Calculated properties

compound & symmetry & case & functional & remark & result \\
\hline
Bi3Ti3O11 & Pn-3 & gap: HSE06, wavelength: 248, period: 100, width: 30, height: 150 & Meep, on PBEsol & - & wire-grid PER at 248 nm 46.5 dB; optical transmission through the wire-grid polarizer (WGP) at 248 nm 42 % \\
SrCa3Te4 & Pm-3m & gap: HSE06, wavelength: 248, period: 100, width: 30, height: 150 & an index that was given by hand & a lower bound, with an index that was given by hand & wire-grid PER at 248 nm 66.1 dB \\
ScHfCN & No. 123 & - & Meep, on r2SCAN & - & wire-grid PER at 248 nm 35.3 dB; optical transmission through the wire-grid polarizer (WGP) at 248 nm 44 % \\
CaCu3O4 & Pm-3n & - & Meep, on r2SCAN+U with the gap of HSE06 & - & wire-grid PER at 248 nm 14.5 dB; optical transmission through the wire-grid polarizer (WGP) at 248 nm 58 % \\
Na$_{2}$MgCd$_{3}$Al$_{2}$Te$_{8}$ & No. 81 & - & Meep, on r2SCAN with the gap of HSE06 & a lower bound & wire-grid PER at 248 nm 66.1 dB \\
delafossite CuCrO$_{2}$ & - & gap: G0W0, wavelength: 248, period: 100, width: 30, height: 150 & Meep, on r2SCAN+U with the gap of VASP's G0W0@r2SCAN & - & wire-grid PER at 248 nm 38.9 dB; optical transmission through the wire-grid polarizer (WGP) at 248 nm 43 % \\
SrCaPbMoO$_{6}$ & No. 7 & - & Meep, on r2SCAN with the gap of HSE06 & - & wire-grid PER at 248 nm 25.5 dB; optical transmission through the wire-grid polarizer (WGP) at 248 nm 49 % \\
alpha-NaFeO2-type SrHfN$_{2}$ & No. 166 & - & Meep, on r2SCAN with the gap of HSE06 & - & wire-grid PER at 248 nm 23.3 dB; optical transmission through the wire-grid polarizer (WGP) at 248 nm 49 % \\
Li2Ba4SrGa2P4H2S2 & P21/c & - & Meep, on r2SCAN with the gap of HSE06 & - & wire-grid PER at 248 nm 39.8 dB; optical transmission through the wire-grid polarizer (WGP) at 248 nm 43 % \\
Bi$_{4}$W$_{2}$O$_{11}$Te & No. 13 & gap: HSE06, wavelength: 248, period: 100, width: 30, height: 150 & Meep, on r2SCAN with the gap of HSE06 & - & wire-grid PER at 248 nm 46.0 dB; optical transmission through the wire-grid polarizer (WGP) at 248 nm 39 % \\
La$_{2}$NiSe$_{2}$S$_{2}$ & No. 139 & - & Meep, on r2SCAN with the gap of HSE06 & - & wire-grid PER at 248 nm 39.1 dB; optical transmission through the wire-grid polarizer (WGP) at 248 nm 33 % \\
Ti$_{2}$C & No. 136 & gap: HSE06, wavelength: 248, period: 100, width: 30, height: 150 & Meep, on r2SCAN & - & wire-grid PER at 248 nm 36.3 dB; optical transmission through the wire-grid polarizer (WGP) at 248 nm 44 % \\
MgZr4N6 & C2/m & gap: HSE06, wavelength: 248, period: 100, width: 30, height: 180 & Meep, on PBEsol with the gap of HSE06 & - & wire-grid PER at 248 nm 57.2 dB; optical transmission through the wire-grid polarizer (WGP) at 248 nm 34 % \\
LaBiO$_{2}$Te & No. 63 & - & Meep, on r2SCAN+rVV10 with the gap of HSE06 & - & wire-grid PER at 248 nm 34.5 dB; optical transmission through the wire-grid polarizer (WGP) at 248 nm 44 % \\
CaPt$_{6}$O$_{8}$ & No. 200 & gap: HSE06, wavelength: 248, period: 100, width: 30, height: 150 & Meep, on r2SCAN & - & wire-grid PER at 248 nm 22.5 dB; optical transmission through the wire-grid polarizer (WGP) at 248 nm 45 % \\
Cu$_{4}$Co$_{3}$AlO$_{8}$ & No. 10 & - & Meep, on r2SCAN+U with the gap of HSE06 & - & wire-grid PER at 248 nm 49.3 dB; optical transmission through the wire-grid polarizer (WGP) at 248 nm 41 % \\